Calculated properties

| Compound | Case | Functional | Remark | Result |
|---|---|---|---|---|
| step in which adsorbed CH2CHCHCH2 and adsorbed O react to give adsorbed CH2CHCHCH and adsorbed OH on Ru(10-15) | - | optB88-vdW//rev-vdW-DF2 | not checked against measurements | ΔrE for separately adsorbed species 0.85 eV |
| bare Mo(110) surface | reaction Mo(MeCp)(CO)2(NO) → Mo(MeCp)(CO)2(NO)* (between the inhibitors; Mo(MeCp)(CO)2(NO) = dicarbonyl(methylcyclopentadienyl)(nitrosyl)molybdenum) at a full inhibitor layer of butanethiol (bound by BuSH → C4H9S* + ½ H2; 5.9 per nm²), less one molecule per cell,, slab cell with a surface area of 1.54 nm² | rev-vdW-DF2//r²SCAN+rVV10 | not checked against measurements; other bonds change too; the inhibitors move aside, over an unknown barrier | reaction energy from the separated reactants to the adsorbed products -1.50 eV |
| β-Si3N4(0001) with 6.0 OH and 6.0 NH per nm² | reaction OH* + BuSH → SBu* + H2O (BuSH = butanethiol), 1.50 nm² cell | ωB97M-V//r²SCAN+rVV10 with a CCSD(T) cluster correction | not checked against measurements; the slab has a lower form | reaction energy from the separated reactants to the adsorbed products 0.32 eV; energy of the separated products relative to the separated reactants 0.74 eV; byproduct desorption energy, E_des 0.42 eV |
| a-SiO2 with a surface OH coverage of 4.1 per nm² | reaction O-[C8H11O2Si]* + Hf(NMe2)4 → O-Hf(NMe2)3* + [C8H11O2Si]NMe2 (Hf(NMe2)4 = tetrakis(dimethylamido)hafnium) at a full inhibitor layer of trimethoxy(phenyl)silane (bound by SiPh(OMe)3 + H* → SiC8H11O2* + CH4O; 2.1 per nm²), less one molecule per cell,, slab cell with a surface area of 1.45 nm² | HSE06-D3(BJ)//r²SCAN+rVV10 | not checked against measurements; one patch of a glass that a learned potential made; the reference layer relaxed to a lower form; the slab has a lower form | reaction energy from the separated reactants to the adsorbed products -0.34 eV; energy of the separated products relative to the separated reactants -0.21 eV |
| dimerized Si(100)-(2×1) surface saturated with one H atom per dimer atom | reaction SiHCl3 → SiHCl2* + Cl* (opening one of the surface's Si-Si bonds), slab cell with a surface area of 1.18 nm² | r²SCAN+rVV10 | not checked against measurements | reaction energy from the separated reactants to the adsorbed products 0.01 eV |